HfZrTiSeS5 (Cm, monoclinic) / OFR2 (remark: doubtful: it includes the strain energy of another functional's geometry) / ΔE_mix vs. Cm HfZrTiS6 and Cm HfZrTiSe6 1.244 meV per atom